Rb2K2OCl2 in I4/mmm, #139; r2SCAN+rVV10; calculated bandgap 1.2 eV
BaAgScTe2Se in Cmcm; HSE; calculated bandgap 1.2 eV
RbLiSe in P4/nmm, #129; HSE; calculated bandgap 3.4 eV
Cu3TcCl8 in C2, #5; HSE; calculated bandgap 0.0 eV
K2VO(P2O7) in P4bm, #100; HSE; calculated bandgap 4.3 eV
InSbS3 in C2/m, #12; HSE; calculated bandgap 1.7 eV
Y2Ni2Al in C2/c; r²SCAN; calculated bandgap 0.0 eV
La2NiPdO6 in P21/c, #14; HSE; calculated bandgap 2.8 eV
TbInSnCl6 in P312; r2SCAN+rVV10 (remark: 4f levels left out); calculated bandgap 3.5 eV
TlGdSe4 in P4/nbm, #125; HSE; calculated bandgap 1.1 eV
IrPtZnGa in F-43m, #216; r²SCAN; calculated bandgap 0.0 eV
La6YIn in P4/mmm; r²SCAN; calculated bandgap 0.0 eV